DFT results

Formula; Symmetry; System; Theory; Remark; Result; experiment
1T-titanium(IV) selenide; P-3m1, no. 164; -; PBE+D3(BJ); -; density of states within about 0.4 eV of the Fermi level 0.326 states/eV per atom; -
trigonal Hf3Se4Te2; P-3m1, no. 164; Br at the Te position, 1/8 substitution; PBE+D3(BJ); -; density of states within about 0.4 eV of the Fermi level 0.197 states/eV per atom; -
tetragonal sodium germanide NaGe5; P-421m, no. 113; In at the Ge position (7-fold site), 10% In doping; LAK; doubtful; density of states within about 0.4 eV of the Fermi level 0.212 states/eV per atom; -
B2 iron rhodium; Pm-3m, no. 221; -; DFT-PBE; -; "density of states within about 0.4 eV of the Fermi level 1.006 states/eV per atom; spin polarisation near the Fermi level -54.28 %; largest spin moment on one atom 3.102 μB"; ordered moment 3.1 μB (ordered, for Fe, ferromagnetic phase, approximate)
alpha-zirconium; P63/mmc, no. 194; neutral N at an interstitial site, 36-atom host supercell; DFT-PBE; -; density of states within about 0.4 eV of the Fermi level 1.060 states/eV per atom; -
cubic Laves phase YIr2; -; Ag at the Ir position, 1/16 substitution; DFT (LDA); -; density of states within about 0.4 eV of the Fermi level 0.695 states/eV per atom; -
Hf2V2S3Se5; -; two-dimensional crystal; DFT-PBEsol; -; "density of states within about 0.4 eV of the Fermi level 0.421 states/eV per atom; spin polarisation near the Fermi level 31.39 %; largest spin moment on one atom 0.953 μB"; -
D023 zirconium trialuminide; I4/mmm, no. 139; Y at the Zr position, 25% Y doping; DFT (LDA); -; density of states within about 0.4 eV of the Fermi level 0.293 states/eV per atom; -
hexagonal VPBr; P63mc, no. 186; -; PBE+D3(BJ); doubtful; "density of states within about 0.4 eV of the Fermi level 0.661 states/eV per atom; spin polarisation near the Fermi level -6.93 %"; -
tetragonal intermetallic TaWMo; I4mm, no. 107; Nb at the W position, 20% Nb doping; r²SCAN+SOC; -; density of states within about 0.4 eV of the Fermi level 0.482 states/eV per atom; -
AgAlSb4O12; P2/m; Sn substituting for Sb (site 2 of 2), 25% Sn; r²SCAN+D3(BJ); doubtful; density of states within about 0.4 eV of the Fermi level 0.180 states/eV per atom; -
ZnGeAs2; R3m; neutral Li interstitial, 28-atom cell; DFT-PBEsol; -; density of states within about 0.4 eV of the Fermi level 0.172 states/eV per atom; -
hexagonal intermetallic WAl5; P6322, no. 182; -; DFT-r2SCAN; -; density of states within about 0.4 eV of the Fermi level 0.160 states/eV per atom; -
trigonal NbSiC2; P3m1, no. 156; Sb at the Nb position (site 1 of 2), 1/8 substitution; DFT-r2SCAN; -; density of states within about 0.4 eV of the Fermi level 0.329 states/eV per atom; -
monoclinic Ge2Si4C; Cm, no. 8; -; DFT (LDA); -; density of states within about 0.4 eV of the Fermi level 0.071 states/eV per atom; -
1T'-molybdenum(IV) telluride; -; neutral He at an interstitial site, 24-atom host supercell; r²SCAN+D3(BJ); -; density of states within about 0.4 eV of the Fermi level 0.298 states/eV per atom; -